Task: estimate the HLE17 result for Mg2BiSbO6 (No. 148).
Answer: calculated min. direct gap 3.324 eV